Simulation summary

Formula; Case; Functional; Remark; Result
α-cristobalite SiO2(101) with 4.9 single silanols per nm²; "reaction O-SiH3* + AcOH → O-SiH2(OAc)* + H2 (co-reactant's ligand exchange; following O-H* + SiH3(NiPr2) → O-SiH3* + HNiPr2; the grafted Si is bonded to one O of the surface), 1.63 nm² cell"; transition-state theory on rev-vdW-DF2//r²SCAN+rVV10; r2SCAN+rVV10 missed its lab check on barriers; "lg(k/s⁻¹) for passage over the barrier from the adsorbed state at 300 °C 2.5; lg(k/s⁻¹) for passage over the barrier from the adsorbed state at 400 °C 3.8"
(10-10) surface of β-Si3N4 terminated by NH2 (4.5 nm⁻²) and NH (4.5 nm⁻²); etch step (*N)3SiF + HF(g) + NH3(g) → (*N)2SiF2 + *NH + NH3(g) (HF breaking the Si-N back bond, with NH3 as the proton's relay), 1.32 nm² cell; transition-state theory on RPBE//r²SCAN+rVV10; r2SCAN+rVV10 missed its lab check on barriers; "log10 of the rate constant in s⁻¹ for passage from the adsorbed state through the TS at 25 °C -13.1; log10 of the rate constant in s⁻¹ for passage from the adsorbed state through the TS at 250 °C -2.4; log10 of the rate constant in s⁻¹ for passage from the adsorbed state through the TS at 600 °C 3.4"
(100) surface of Si0.5Ge0.5 whose dimers each carry OH on silicon and H on germanium, on alternate sides of the row; etch step (*GeH)(*Si)2Si(OH) + HF(g) + HF(g) → (*Si)2SiF(OH) + *GeH2 + HF(g) (HF breaking the Si-Ge dimer bond, with a second HF as the proton's relay), at the Si that starts bonded to O at 1.66, Si at 2.35, Si at 2.36 and Ge at 2.47 Å, whose 2.47 Å bond breaks, 1.22 nm² cell; transition-state theory on r²SCAN+rVV10; "this method missed its lab check on barriers; a higher saddle may lie on the way; one random arrangement of the alloy"; "log10 of the rate constant in s⁻¹ for passage from the adsorbed state through the TS at 25 °C -11.4; log10 of the rate constant in s⁻¹ for passage from the adsorbed state through the TS at 250 °C -1.1; log10 of the rate constant in s⁻¹ for passage from the adsorbed state through the TS at 600 °C 4.4"